DFT results

beta-trisilicon tetranitride [P6_3/m, No. 176], Si vacancy neighboring a Ge substitutional on Si, charge -1, spin 1/2, about C1 symmetry, nucleus: N with 3 Si at 1.74 to 1.75 Å, 2.6 Å from the atom with the most spin
functional: r2SCAN on HSE06 geometries
remark: in a test radical the isotropic part was over 25% off the all-electron value
isotropic hyperfine parameter A_iso of ¹⁴N: 13.1 MHz
¹⁴N anisotropic hyperfine constant b (A∥ = a + 2b): 5.76 MHz

wurtzite gallium mononitride, Ge substitutional on N, charge 0, spin 1/2, about C1 symmetry, nucleus: N with 4 Ga at 1.93 to 1.97 Å, 3.27 Å from the atom with the most spin
functional: HSE06
isotropic hyperfine parameter A_iso of ¹⁴N: 12.5 MHz
¹⁴N anisotropic hyperfine constant b (A∥ = a + 2b): 3.75 MHz
¹⁴N NQCC: 0.38 MHz
asymmetry of the EFG tensor: 0.01
atomic spin population (Voronoi partitioning): 0.072 electrons
integrated s spin density inside the atomic PAW sphere: 0.005 electrons

disilicon dinitride oxide (Si2N2O) [Cmc2_1, No. 36], Si vacancy neighboring antisite O on the N sublattice, charge 0, spin 1/2, about C1 symmetry, nucleus: N with 1 N at 1.39 Å and 2 Si at 1.79 to 1.89 Å, 1.39 Å from the atom with the most spin
functional: r2SCAN on HSE06 geometries
remark: in a test radical the isotropic part was over 25% off the all-electron value
isotropic hyperfine parameter A_iso of ¹⁴N: 21.1 MHz
¹⁴N anisotropic hyperfine constant b (A∥ = a + 2b): 17.4 MHz